DFT results

ωB97M-V/SMD//B3LYP-D4 with 12 explicit outer waters plus a DLPNO-CCSD(T) correction found without them predicts that H⁺ release from aqueous [Cu(C2H3N3)(H2O)2]⁺ with elimination of H2O to form dissolved [Cu(C2H3N3)(OH)] (ligand, in any protonation state: 1,2,4-triazole) (remark: the same calculation in ωB97M-V/SMD missed its lab check; the method's mean absolute error on like measurements is 1.9 log units; a structure keeps a stray imaginary mode) has a pKa (25 °C) of 5.8.
ωB97M-V/SMD//B3LYP-D4 with no outer waters and a literature proton hydration energy predicts that the acid ionization reaction C2H3O2S⁻(aq) ⇌ H⁺(aq) + C2H2O2S²⁻(aq) (ligand, in any protonation state: thioglycolate) (remark: this method missed its lab check; the method's mean absolute error on like measurements is 3.0 log units) has a pKa (25 °C) of 18.0 and a standard molar Gibbs energy of reaction at 25 °C of 103.0 kJ/mol.
PBE0-D3(BJ)/SMD//B3LYP-D4 with no outer waters and a literature proton hydration energy predicts that the dissociation of [Ni(H3SiO4)(H2O)5]⁺ into [Ni(H3SiO4)(OH)(H2O)4] and H⁺ in aqueous solution (ligand, in any protonation state: silicate) (remark: the same calculation in ωB97M-V/SMD missed its lab check; the method's mean absolute error on like measurements is 4.1 log units) has a pKa (25 °C) of 11.6.
ωB97M-V/SMD//B3LYP-D4 with no outer waters and a literature proton hydration energy gives [Sb(C4H4O6)(OH)(H2O)] = [Sb(C4H3O6)(OH)]⁻ + H2O + H⁺ in water (ligand, in any protonation state: L-tartrate) (remark: this method missed its lab check; the method's mean absolute error on like measurements is 4.1 log units) a pKa (25 °C) of 1.8 and a standard molar Gibbs energy of reaction at 25 °C of 10.6 kJ/mol.
r2SCAN-D4/SMD//B3LYP-D4 with 12 explicit outer waters gives the aqueous equilibrium C4H7NO4 ⇌ C4H6NO4⁻ + H⁺ (ligand, in any protonation state: L-aspartate) (remark: the method's mean absolute error on like measurements is 2.0 log units) a pKa (25 °C) of 2.5.
ωB97M-V/SMD//B3LYP-D4 with no outer waters and a literature proton hydration energy predicts that [MoO3(C2H4NO2)(H2O)]⁻ = [MoO3(C2H4NO2)(OH)]²⁻ + H⁺ (aqueous) (ligand, in any protonation state: glycinate) (remark: this method missed its lab check; the method's mean absolute error on like measurements is 4.1 log units) has a pKa (25 °C) of 11.1 and a standard molar Gibbs energy of reaction at 25 °C of 63.2 kJ/mol.
PBE0-D3(BJ)/SMD//B3LYP-D4 with no outer waters and a literature proton hydration energy gives the aqueous equilibrium [Ta(C4H4O6)(OH)3(H2O)] ⇌ [Ta(C4H3O6)(OH)3]⁻ + H2O + H⁺ (ligand, in any protonation state: L-tartrate) (remark: the same calculation in ωB97M-V/SMD missed its lab check; the method's mean absolute error on like measurements is 4.1 log units) a pKa (25 °C) of 1.1.
PBE0-D3(BJ)/SMD//B3LYP-D4 with 12 explicit outer waters predicts that the acid ionization [TaO(C2H4NO2)(OH)2(H2O)](aq) ⇌ H⁺(aq) + [TaO(C2H4NO2)(OH)3]⁻(aq) (ligand, in any protonation state: glycinate) (remark: the same calculation in ωB97M-V/SMD missed its lab check; the method's mean absolute error on like measurements is 2.2 log units) has a pKa (25 °C) of 5.7.